When ScCl3 (scandium trichloride) (R-3) is calculated with vdW-DF-cx, the E_f is -2.31 eV/atom. Experimentally, it has a formation enthalpy of -215 kcal/mol (BiI3 type, 298 K).
When CaGeO3 perovskite (Pnma) is calculated with rVV10, the E_f is -2.39 eV/atom. In experiments on CaGeO3 (triclinic, P-1), the formation enthalpy is -1285.3 kJ/mol (298 K).
When AgZr2 (I4/mmm) is calculated with SCAN, the E_f is -0.14 eV/atom.
When Eu3Fe5O12 (Ia-3d) is calculated with LDA, the E_f is -2.20 eV/atom.
When CsTa3O12Se2 (P-3m1) is calculated with GGA-PBE, the E_f is -2.14 eV/atom.
When Mg3SrSiN4 (I41/a) is calculated with revPBE+D3, the E_f is -1.10 eV/atom.
When spinel Rh2CuS4 (Fd-3m) is calculated with vdW-DF-cx, the E_f is -0.50 eV/atom.
When monoclinic lithium metaborate is calculated with r²SCANh, the E_f is -2.57 eV/atom. As measured, it has a formation enthalpy of -1032.2 kJ/mol (298.15 K).
When Fe2Ge3 (P-4c2) is calculated with BLYP, the E_f is 0.07 eV/atom.
When HgYCsSe3 (Cmcm) is calculated with MS2, the E_f is -1.35 eV/atom.
When cubic disodium sulfide is calculated with BLYP, the E_f is -1.23 eV/atom. As measured, it has a formation enthalpy of -372 kJ/mol, or -1.29 eV/atom (cubic, 298 K).
When CrF2 (chromous fluoride) (P21/c) is calculated with r²SCAN, the E_f is -2.70 eV/atom. In the lab, CrF2 (P21/c) shows a formation enthalpy of -181 kcal/mol (single crystal, 298 K).
When natalyite (VNaSi2O6) is calculated with optB88-vdW, the E_f is -2.74 eV/atom.
When Cr2GaC (chromium gallium carbide) (P63/mmc) is calculated with RPBE, the E_f is -0.11 eV/atom.
We ran PBE0 on tetragonal thallium indium selenide and found that its E_f is -0.64 eV/atom.
When calcite-type FeBO3 (R-3c) is calculated with BLYP, the E_f is -1.89 eV/atom.